1. D024 TiPt3, structure optimized with r2SCAN: r²SCAN + Boltzmann transport with a constant relaxation time (remark: this method missed its lab check on Hall coefficients for a constant mean free path) ordinary R_H (B ∥ a, B → 0, 295 K) 79.0 ×10⁻¹⁰ m³/C, ordinary weak-field Hall coefficient at 295 K with the field along the c axis (negative for electron-like carriers) 165 ×10⁻¹⁰ m³/C, direction-averaged ordinary low-field Hall coefficient R_H at 295 K (negative for electrons) 108 ×10⁻¹⁰ m³/C
2. TiAl2 (I41/amd), r2SCAN structure: PBEsol + Boltzmann transport with a constant mean free path (remark: the same calculation in r2SCAN missed its lab check; so anisotropic that a polycrystal's value can lie far from the mean) ordinary R_H (B ∥ a, B → 0, 295 K) -1.30 ×10⁻¹⁰ m³/C, ordinary weak-field Hall coefficient at 295 K with the field along the c axis (negative for electron-like carriers) -3.52 ×10⁻¹⁰ m³/C, direction-averaged ordinary low-field Hall coefficient R_H at 295 K (negative for electrons) -2.04 ×10⁻¹⁰ m³/C
3. YAl2Ge2 (P-3m1), structure optimized with r2SCAN: LAK + Boltzmann transport with a constant relaxation time (remark: the same calculation in r2SCAN missed its lab check on Hall coefficients for a constant mean free path; so anisotropic that a polycrystal's value can lie far from the mean) ordinary R_H (B ∥ a, B → 0, 295 K) -2.69 ×10⁻¹⁰ m³/C, ordinary weak-field Hall coefficient at 295 K with the field along the c axis (negative for electron-like carriers) -1.64 ×10⁻¹⁰ m³/C, direction-averaged ordinary low-field Hall coefficient R_H at 295 K (negative for electrons) -2.34 ×10⁻¹⁰ m³/C
4. CaGa2Al2 (I4/mmm), structure optimized with r2SCAN: PBEsol + Boltzmann transport with a constant mean free path (remark: the same calculation in r2SCAN missed its lab check; the mean Hall coefficient's sign depends on the scattering that is assumed; so anisotropic that a polycrystal's value can lie far from the mean) ordinary R_H (B ∥ a, B → 0, 295 K) 1.51 ×10⁻¹⁰ m³/C, ordinary weak-field Hall coefficient at 295 K with the field along the c axis (negative for electron-like carriers) -1.81 ×10⁻¹⁰ m³/C, direction-averaged ordinary low-field Hall coefficient R_H at 295 K (negative for electrons) 0.401 ×10⁻¹⁰ m³/C
5. Ca2Ir2Si (C2/c), r2SCAN-relaxed structure, b < c < a: LAK + Boltzmann transport with a constant mean free path (remark: the same calculation in r2SCAN missed its lab check; so anisotropic that a polycrystal's value can lie far from the mean) direction-averaged ordinary low-field Hall coefficient R_H at 295 K (negative for electrons) 0.154 ×10⁻¹⁰ m³/C
6. LaNi4Si (Cmmm), r²SCAN meta-GGA geometry, axes labelled b, a, c from longest to shortest: PBEsol + Boltzmann transport with a constant relaxation time (remark: the same calculation in r2SCAN missed its lab check on Hall coefficients for a constant mean free path) ordinary R_H (B ∥ a, B → 0, 295 K) -0.216 ×10⁻¹⁰ m³/C, 295 K ordinary Hall coeff. (low field, B along b, − for electrons, + for holes) 0.894 ×10⁻¹⁰ m³/C, ordinary weak-field Hall coefficient at 295 K with the field along the c axis (negative for electron-like carriers) -2.89 ×10⁻¹⁰ m³/C, direction-averaged ordinary low-field Hall coefficient R_H at 295 K (negative for electrons) -0.739 ×10⁻¹⁰ m³/C
7. NiPd2Te2 (Ibam), r²SCAN meta-GGA geometry, axes labelled b, a, c from longest to shortest: HSE06 + Boltzmann transport with a constant relaxation time (remark: the same calculation in r2SCAN missed its lab check on Hall coefficients for a constant mean free path; the mean Hall coefficient's sign depends on the scattering that is assumed) ordinary R_H (B ∥ a, B → 0, 295 K) 5.42 ×10⁻¹⁰ m³/C, 295 K ordinary Hall coeff. (low field, B along b, − for electrons, + for holes) -2.06 ×10⁻¹⁰ m³/C, ordinary weak-field Hall coefficient at 295 K with the field along the c axis (negative for electron-like carriers) 1.46 ×10⁻¹⁰ m³/C, direction-averaged ordinary low-field Hall coefficient R_H at 295 K (negative for electrons) 1.61 ×10⁻¹⁰ m³/C
8. cubic perovskite SrNbO3 (Pm-3m), r2SCAN structure: LAK + Boltzmann transport with a constant mean free path (remark: the same calculation in r2SCAN missed its lab check) 295 K ordinary Hall coeff. (low field, − for electrons, + for holes) -3.09 ×10⁻¹⁰ m³/C
9. Li2AgSn (F-43m), structure optimized with r2SCAN: LAK + Boltzmann transport with a constant relaxation time (remark: the same calculation in r2SCAN missed its lab check on Hall coefficients for a constant mean free path) 295 K ordinary Hall coeff. (low field, − for electrons, + for holes) 2.11 ×10⁻¹⁰ m³/C
10. Hg3Tl (Pm-3m): RPBE + Boltzmann transport with electron-phonon scattering (remark: the same calculation in r2SCAN missed its lab check on Hall coefficients for a constant mean free path; the phonons aren't converged) 295 K ordinary Hall coeff. (low field, − for electrons, + for holes) -6.81 ×10⁻¹⁰ m³/C, Hall mobility limited by electron-phonon scattering at T = 295 K 9.5 cm² V⁻¹ s⁻¹
11. La3Ge3Cl2 (C2/m), r2SCAN-relaxed structure, b < c < a: r²SCAN + Boltzmann transport with a constant mean free path (remark: this method missed its lab check; without dispersion, so weakly bound layers or chains may lie too far apart; the mean Hall coefficient's sign depends on the scattering that is assumed; so anisotropic that a polycrystal's value can lie far from the mean) direction-averaged ordinary low-field Hall coefficient R_H at 295 K (negative for electrons) 5.40 ×10⁻¹⁰ m³/C
12. ScSn2 (I41/amd), r2SCAN structure: PBEsol + Boltzmann transport with a constant relaxation time (remark: the same calculation in r2SCAN missed its lab check on Hall coefficients for a constant mean free path; so anisotropic that a polycrystal's value can lie far from the mean) ordinary R_H (B ∥ a, B → 0, 295 K) -2.38 ×10⁻¹⁰ m³/C, ordinary weak-field Hall coefficient at 295 K with the field along the c axis (negative for electron-like carriers) -0.907 ×10⁻¹⁰ m³/C, direction-averaged ordinary low-field Hall coefficient R_H at 295 K (negative for electrons) -1.89 ×10⁻¹⁰ m³/C
13. Cs3Cu8Se6 (C2/m), r2SCAN-relaxed structure, b < c < a: r²SCAN+SOC + Boltzmann transport with a constant mean free path (remark: the same calculation in r2SCAN missed its lab check; the mean Hall coefficient's sign depends on the scattering that is assumed; so anisotropic that a polycrystal's value can lie far from the mean; numerically unsure, as it hardly conducts in one direction) direction-averaged ordinary low-field Hall coefficient R_H at 295 K (negative for electrons) 7.81 ×10⁻¹⁰ m³/C
14. HfBe5 (P6/mmm), r2SCAN structure: r²SCAN + Boltzmann transport with a constant relaxation time (remark: this method missed its lab check on Hall coefficients for a constant mean free path) ordinary R_H (B ∥ a, B → 0, 295 K) 6.55 ×10⁻¹⁰ m³/C, ordinary weak-field Hall coefficient at 295 K with the field along the c axis (negative for electron-like carriers) 9.48 ×10⁻¹⁰ m³/C, direction-averaged ordinary low-field Hall coefficient R_H at 295 K (negative for electrons) 7.53 ×10⁻¹⁰ m³/C
15. Ca3Pd (Pnma), r²SCAN meta-GGA geometry, axes labelled b, a, c from longest to shortest: LAK + Boltzmann transport with a constant relaxation time (remark: the same calculation in r2SCAN missed its lab check on Hall coefficients for a constant mean free path; the mean Hall coefficient's sign depends on the scattering that is assumed) ordinary R_H (B ∥ a, B → 0, 295 K) -5.05 ×10⁻¹⁰ m³/C, 295 K ordinary Hall coeff. (low field, B along b, − for electrons, + for holes) -2.76 ×10⁻¹⁰ m³/C, ordinary weak-field Hall coefficient at 295 K with the field along the c axis (negative for electron-like carriers) -0.192 ×10⁻¹⁰ m³/C, direction-averaged ordinary low-field Hall coefficient R_H at 295 K (negative for electrons) -2.67 ×10⁻¹⁰ m³/C
16. Mg2Rh5GeB2 (P4/mbm), structure optimized with r2SCAN: r²SCAN+SOC + Boltzmann transport with a constant mean free path (remark: the same calculation in r2SCAN missed its lab check) ordinary R_H (B ∥ a, B → 0, 295 K) 11.4 ×10⁻¹⁰ m³/C, ordinary weak-field Hall coefficient at 295 K with the field along the c axis (negative for electron-like carriers) 10.2 ×10⁻¹⁰ m³/C, direction-averaged ordinary low-field Hall coefficient R_H at 295 K (negative for electrons) 11.0 ×10⁻¹⁰ m³/C
17. La2CuGe6 (Amm2), r2SCAN structure, axes b < a < c: LAK + Boltzmann transport with a constant mean free path (remark: the same calculation in r2SCAN missed its lab check; so anisotropic that a polycrystal's value can lie far from the mean) ordinary R_H (B ∥ a, B → 0, 295 K) 9.26 ×10⁻¹⁰ m³/C, 295 K ordinary Hall coeff. (low field, B along b, − for electrons, + for holes) 13.3 ×10⁻¹⁰ m³/C, ordinary weak-field Hall coefficient at 295 K with the field along the c axis (negative for electron-like carriers) 8.37 ×10⁻¹⁰ m³/C, direction-averaged ordinary low-field Hall coefficient R_H at 295 K (negative for electrons) 10.3 ×10⁻¹⁰ m³/C
18. In5Bi3 (I4/mcm), structure optimized with r2SCAN: PBEsol + Boltzmann transport with a constant relaxation time (remark: the same calculation in r2SCAN missed its lab check on Hall coefficients for a constant mean free path; without dispersion, so weakly bound layers or chains may lie too far apart; a component's sign depends on the scattering that is assumed; may not be converged) ordinary R_H (B ∥ a, B → 0, 295 K) -2.97 ×10⁻¹⁰ m³/C, ordinary weak-field Hall coefficient at 295 K with the field along the c axis (negative for electron-like carriers) 0.212 ×10⁻¹⁰ m³/C, direction-averaged ordinary low-field Hall coefficient R_H at 295 K (negative for electrons) -1.91 ×10⁻¹⁰ m³/C
19. L12 NbRu3, structure optimized with r2SCAN: HSE06 + Boltzmann transport with a constant relaxation time (remark: the same calculation in r2SCAN missed its lab check on Hall coefficients for a constant mean free path) 295 K ordinary Hall coeff. (low field, − for electrons, + for holes) 1.26 ×10⁻¹⁰ m³/C
20. La2H5 (I41/amd), structure optimized with r2SCAN: r²SCAN+SOC + Boltzmann transport with a constant relaxation time (remark: the same calculation in r2SCAN missed its lab check on Hall coefficients for a constant mean free path; the mean Hall coefficient's sign depends on the scattering that is assumed) ordinary R_H (B ∥ a, B → 0, 295 K) -0.668 ×10⁻¹⁰ m³/C, ordinary weak-field Hall coefficient at 295 K with the field along the c axis (negative for electron-like carriers) 17.4 ×10⁻¹⁰ m³/C, direction-averaged ordinary low-field Hall coefficient R_H at 295 K (negative for electrons) 5.34 ×10⁻¹⁰ m³/C
21. Nb2CS MAX phase, structure optimized with r2SCAN: LAK + Boltzmann transport with a constant relaxation time (remark: the same calculation in r2SCAN missed its lab check on Hall coefficients for a constant mean free path; a component's sign depends on the scattering that is assumed; so anisotropic that a polycrystal's value can lie far from the mean) ordinary R_H (B ∥ a, B → 0, 295 K) -0.059 ×10⁻¹⁰ m³/C, ordinary weak-field Hall coefficient at 295 K with the field along the c axis (negative for electron-like carriers) 1.27 ×10⁻¹⁰ m³/C, direction-averaged ordinary low-field Hall coefficient R_H at 295 K (negative for electrons) 0.385 ×10⁻¹⁰ m³/C
22. LaIr5 (P6/mmm), r2SCAN structure: r²SCAN + Boltzmann transport with a constant relaxation time (remark: this method missed its lab check on Hall coefficients for a constant mean free path) ordinary R_H (B ∥ a, B → 0, 295 K) 2.04 ×10⁻¹⁰ m³/C, ordinary weak-field Hall coefficient at 295 K with the field along the c axis (negative for electron-like carriers) 3.23 ×10⁻¹⁰ m³/C, direction-averaged ordinary low-field Hall coefficient R_H at 295 K (negative for electrons) 2.44 ×10⁻¹⁰ m³/C
23. Zr5AlSn3 (P63/mcm), structure optimized with r2SCAN: LAK + Boltzmann transport with a constant relaxation time (remark: the same calculation in r2SCAN missed its lab check on Hall coefficients for a constant mean free path; so anisotropic that a polycrystal's value can lie far from the mean) ordinary R_H (B ∥ a, B → 0, 295 K) -0.598 ×10⁻¹⁰ m³/C, ordinary weak-field Hall coefficient at 295 K with the field along the c axis (negative for electron-like carriers) 6.09 ×10⁻¹⁰ m³/C, direction-averaged ordinary low-field Hall coefficient R_H at 295 K (negative for electrons) 1.63 ×10⁻¹⁰ m³/C
24. SrCu2Si2 (I4/mmm), structure optimized with r2SCAN: r²SCAN + Boltzmann transport with a constant mean free path (remark: this method missed its lab check; the bands' parts of the mean Hall coefficient nearly cancel, so unequal scattering could change even its sign) ordinary R_H (B ∥ a, B → 0, 295 K) 0.586 ×10⁻¹⁰ m³/C, ordinary weak-field Hall coefficient at 295 K with the field along the c axis (negative for electron-like carriers) -0.163 ×10⁻¹⁰ m³/C, direction-averaged ordinary low-field Hall coefficient R_H at 295 K (negative for electrons) 0.336 ×10⁻¹⁰ m³/C